Ni₄PdCo [Cmmm, No. 65], +0.75% biaxial strain in the (001) plane | HISS (remark: doubtful: it relaxed to a cell whose proportions differ from the given one's by over 8%) | computed band-gap energy: 0.00 eV
InCuBe₂S₄ [I-42m, No. 121], on the lattice of Be2CuGaS4 | evGW0@PBEsol | computed band-gap energy: 3.09 eV
AlZn₂La₃ [P4/mmm, No. 123] | WC | computed band-gap energy: 0.00 eV
AlMnMo [I4mm, No. 107] | HSE06 | computed band-gap energy: 0.00 eV
CdRuBaH₆ [Cm, No. 8] | DD-PBE0 | computed band-gap energy: 2.17 eV
TiMo [Imma] | r²SCAN+SOC | computed band-gap energy: 0.00 eV
AlIrF₆ [R-3, No. 148] | SCAN+rVV10 | computed band-gap energy: 2.89 eV
antiperovskite SnSr₃O | HISS | computed band-gap energy: 0.35 eV
Al₄NbLa [F-43m, No. 216] | r²SCAN | computed band-gap energy: 0.00 eV
AgTaWMo [Cmm2] | PBEsol | computed band-gap energy: 0.00 eV
InAl2BP4 [R3m], at 8 GPa | mBEEF | computed band-gap energy: 0.63 eV
CuPd₂Fe [P4/mmm, No. 123], -0.75% uniaxial strain along [001] | r²SCAN+rVV10 | computed band-gap energy: 0.00 eV
Al₂CuZnAg₄ [Cmmm, No. 65], on the lattice of Pd4ZnCuAl2 | r²SCAN | computed band-gap energy: 0.00 eV
ZnCs₂F₅ [P4/mmm, No. 123], +2% biaxial strain in the (001) plane, other dimensions held | HSE06 | computed band-gap energy: 0.00 eV
AlB₂N₃ [I-4m2, No. 119], at 3 GPa | PBE0-1/3 | computed band-gap energy: 6.05 eV
TiNb5W2Al4 [I4mm], +2.4% shear strain between [110] and [001] | HSE06 | computed band-gap energy: 0.00 eV
IrAgNiCo [Pmm2, No. 25], +1% uniaxial strain along [010] | MS-PBEl | computed band-gap energy: 0.00 eV
VTi₃ [Cmcm, No. 63] | r²SCAN | computed band-gap energy: 0.00 eV
CoSi [Immm, No. 71] | HSE06 | computed band-gap energy: 0.00 eV
CaRb₂Cl₂I₂ [I4/mmm, No. 139], at 4.5 GPa | HSE06 | computed band-gap energy: 5.45 eV
IrNaCs₂F₆ [Fm-3m, No. 225] | PBEsol | computed band-gap energy: 2.11 eV
TaFeBa₂O₆ [Fm-3m, No. 225] | PBEsol+DMFT (remark: not the ground state) | computed band-gap energy: 3.46 eV
zinc-blende AlAs [F-43m] | LDA | computed band-gap energy: 1.31 eV [measured: band gap 2.16 eV (298 K)]
ordered Cd₀.₇₅Zn₀.₂₅Se [P-4m2, No. 115] | LAK | computed band-gap energy: 1.51 eV
Mg₃BeS₂Te₂ [R3m, No. 160] | optB86b-vdW | computed band-gap energy: 1.55 eV
CuK₅Sb₂ [R-3m, No. 166] | LDA (VWN) | computed band-gap energy: 0.64 eV
ordered Y₂Se₁.₅S₁.₅ [Pmc2₁, No. 26], on the lattice of La4Se3S3 | PBEsol (remark: doubtful: a control may not isolate what it is meant to, or may not be quite as described) | computed band-gap energy: 0.91 eV
InAl3AsSb3 [Amm2] | WC | computed band-gap energy: 0.29 eV
B3 BeSe | HSE06 | computed band-gap energy: 3.52 eV [measured: band gap 4.0 eV]
rock-salt GaN [Fm-3m], -2% biaxial strain in the (111) plane | WC | computed band-gap energy: 0.68 eV [measured: unstrained GaN (P63mc): band gap 3.39 eV (bulk)]
AgYF₄ [P4/mmm, No. 123] | PBE0-1/3 | computed band-gap energy: 6.43 eV
Ga₄BAs₄Sb [R3m, No. 160] | HSE06 | computed band-gap energy: 0.00 eV